| Formula | Symmetry | System | Theory | Remark | Result |
|---|---|---|---|---|---|
| tetragonal Fe2Mn5Ni7 | P4/mmm, tetragonal | +3.6% biaxial strain in the (001) plane, other dimensions held | DFT (r2SCAN) | - | mean density of states in a window of roughly ±0.4 eV centred on EF 0.590 states/eV per atom; spin polarization P close to the Fermi level -49.88 %; largest on-site spin moment 3.977 Bohr magnetons; strain energy Es 31.76 meV/atom; mean in-plane stress σ∥ (positive = tensile) 11.21 GPa |
| TiMoTaC3 | C2 | - | DFT (PBEsol) | - | mean density of states in a window of roughly ±0.4 eV centred on EF 0.387 states/eV per atom |
| tetragonal Cu3W | I4/mmm, tetragonal | - | DFT (r2SCAN) | - | mean density of states in a window of roughly ±0.4 eV centred on EF 0.567 states/eV per atom |
| tetragonal Al3Ru4Ti | P4/mmm, tetragonal | - | DFT (r2SCAN) | doubtful: the average over energy may be far from the value at the Fermi level itself, and can even change the other way | mean density of states in a window of roughly ±0.4 eV centred on EF 0.692 states/eV per atom |
| L10 GaMn | P4/mmm, tetragonal | +1% uniaxial strain along [110] | DFT (r2SCAN) | not the ground state | mean density of states in a window of roughly ±0.4 eV centred on EF 0.788 states/eV per atom; largest on-site spin moment 2.782 Bohr magnetons |
| trigonal S6Sn5Te4 | P3m1, trigonal | +1.6% biaxial strain in the (0001) plane, other dimensions held | r2SCAN+D3(BJ) | - | mean density of states in a window of roughly ±0.4 eV centred on EF 0.210 states/eV per atom; mean in-plane stress σ∥ (positive = tensile) 1.816 GPa |
| Nb3WSi2C6 | P3m1 | +1.5% shear strain between [11-20] and [0001] | hybrid DFT (HSE06) | doubtful: the average over energy may be far from the value at the Fermi level itself, and can even change the other way | mean density of states in a window of roughly ±0.4 eV centred on EF 0.303 states/eV per atom |
| orthorhombic MnSi6 | Cmcm, orthorhombic | - | optB86b-vdW | - | mean density of states in a window of roughly ±0.4 eV centred on EF 0.388 states/eV per atom |
| tetragonal Nb4O5 | P42/nmc, tetragonal | -0.8% biaxial strain in the (110) plane | DFT (r2SCAN) | - | mean density of states in a window of roughly ±0.4 eV centred on EF 0.281 states/eV per atom; strain energy Es 2.332 meV/atom; mean in-plane stress σ∥ (positive = tensile) -3.745 GPa |
| cubic BaCu3O4 | Pm-3n, cubic | - | LAK | - | mean density of states in a window of roughly ±0.4 eV centred on EF 0.474 states/eV per atom |
| orthorhombic GaNiSe2 | Amm2, orthorhombic | - | SOGGA | - | mean density of states in a window of roughly ±0.4 eV centred on EF 0.572 states/eV per atom |
| trigonal Co2Ge3Ni5Si | P3m1, trigonal | +5.4% shear strain between [1-100] and [11-20] | TM | - | mean density of states in a window of roughly ±0.4 eV centred on EF 0.676 states/eV per atom |
| C4N5S3 | P-1 | -2% uniaxial strain along [010] | rVV10 | - | mean density of states in a window of roughly ±0.4 eV centred on EF 0.187 states/eV per atom; strain energy Es 0.414 meV/atom; uniaxial stress (+ tensile, − compressive) -0.430 GPa |
| CoCuO4 | I41md | - | DFT (PBEsol) | - | mean density of states in a window of roughly ±0.4 eV centred on EF 0.688 states/eV per atom; spin polarization P close to the Fermi level -22.35 %; largest on-site spin moment 0.914 Bohr magnetons |
| ScAu4As2 | P42/mnm | - | DFT (r2SCAN) | - | mean density of states in a window of roughly ±0.4 eV centred on EF 0.350 states/eV per atom |
| trigonal Nb2S6Se4Sn3 | P3m1, trigonal | - | rev-vdW-DF2 | - | mean density of states in a window of roughly ±0.4 eV centred on EF 0.310 states/eV per atom |
| rhombohedral As3Ga6InN4 | R3m, rhombohedral | -0.5% biaxial strain in the (0001) plane | DFT (r2SCAN) | - | mean density of states in a window of roughly ±0.4 eV centred on EF 0.093 states/eV per atom; strain energy Es 0.593 meV/atom; mean in-plane stress σ∥ (positive = tensile) -1.086 GPa |
| orthorhombic AsW | Cmcm, orthorhombic | +1.5% biaxial strain in the (001) plane | DFT (r2SCAN) | - | mean density of states in a window of roughly ±0.4 eV centred on EF 0.510 states/eV per atom; strain energy Es 6.399 meV/atom; mean in-plane stress σ∥ (positive = tensile) 4.232 GPa |
| MoNb5Co4Ni2 | Imm2 | - | DFT (PBEsol) | - | mean density of states in a window of roughly ±0.4 eV centred on EF 1.083 states/eV per atom; spin polarization P close to the Fermi level 0.64 %; largest on-site spin moment 0.251 Bohr magnetons |
| trigonal Au2Ba3P4Zn2 | P-3m1, trigonal | -3% biaxial strain in the (0001) plane, other dimensions held | DFT (r2SCAN) | - | mean density of states in a window of roughly ±0.4 eV centred on EF 0.179 states/eV per atom; mean in-plane stress σ∥ (positive = tensile) -5.501 GPa |
| orthorhombic Se4TiZr3 | Fdd2, orthorhombic | - | SCAN+rVV10 | - | mean density of states in a window of roughly ±0.4 eV centred on EF 0.456 states/eV per atom |
| TaNb7N4 | P3m1 | - | HSE12s | - | mean density of states in a window of roughly ±0.4 eV centred on EF 0.354 states/eV per atom |
| tetragonal Co4GeSc2Sn | P4/nmm, tetragonal | on the lattice of Sc2Ir4SnGe | r2SCAN+rVV10 | - | mean density of states in a window of roughly ±0.4 eV centred on EF 0.602 states/eV per atom |
| triclinic C28H15N5 | P-1, triclinic | at 1 GPa | r2SCAN+D3(BJ) | - | mean density of states in a window of roughly ±0.4 eV centred on EF 0.096 states/eV per atom |